Calculated properties

[r2SCAN] CaMg2Al2 in I4/mmm, No. 139: states at the Fermi level = 0.47 per eV per atom
[r2SCAN] Sm11Ni4In9 in Cmmm, No. 65: states at the Fermi level = 0.54 per eV per atom
[r2SCAN] Sc5HfRh6 in Cmmm: states at the Fermi level = 0.49 per eV per atom
[r2SCAN+rVV10] La2AuTe4 in P21/m, No. 11: states at the Fermi level = 0.12 per eV per atom
[r2SCAN] LaY5S6 in C2/m, No. 12: states at the Fermi level = 0.48 per eV per atom
[r2SCAN] LaIrGeO in P4/nmm: states at the Fermi level = 0.18 per eV per atom
[r2SCAN] WCrB in Pnma, No. 62: states at the Fermi level = 0.59 per eV per atom
[r2SCAN] ZrNbGe in I4/mmm: states at the Fermi level = 0.45 per eV per atom
[r2SCAN] TiMnRh4Zn2 in P4/mmm, No. 123: states at the Fermi level = 0.46 per eV per atom
[r2SCAN] Ru2Al9 in P21/c, No. 14: states at the Fermi level = 0.38 per eV per atom
[r2SCAN] HfTiNb in C2/m: states at the Fermi level = 1.20 per eV per atom
[r2SCAN] Ti6VRh5 in Immm, No. 71: states at the Fermi level = 0.65 per eV per atom